formula, symmetry, system, functional, theoretical direct band gap [eV], measured
HfSiO4, P63mc, -, HSE06 hybrid DFT, 6.306, -
Cs2SiGeH6, "Pm, no. 6", -, r2SCANh+SOC, 3.174, -
scandium tantalate, "P2/c, no. 13", keeping the ScBiO4 lattice, r2SCAN0, 6.490, -
cubic BaF2, Fm-3m, +0.8% biaxial strain in the (110) plane, LMBJ, 10.07, "unstrained BaF2 (fluorite, Fm-3m): smallest direct gap 11.0 eV (single crystal, Γ15-Γ1 interband transition, above exciton peak, reflection spectra)"